First-principles data

VIn3O6 (R3, #146)
functional: PBEsol
formation energy: -1.8 eV atom⁻¹

MnRhSb (F-43m, #216)
functional: PBEsol+DMFT
calculated VBM–CBM gap: 0.0 eV